Calculated properties

| formula | system | method | effective coordination number around Y | average bond distance of Y to its bonded neighbors [Å] | effective coordination number around Zr | average bond distance of Zr to its bonded neighbors [Å] | effective coordination number around O | average bond distance of O to its bonded neighbors [Å] |
|---|---|---|---|---|---|---|---|---|
| polar orthorhombic (Pca21) ZrO2 with Y on 3.12% of the cation sites and H on 1.56% of the anion sites | fully relaxed, single Zr31YO63H SQS | r2SCAN+rVV10 | 6.9 | 2.253 | 6.7 | 2.146 | 3.4 | 2.147 |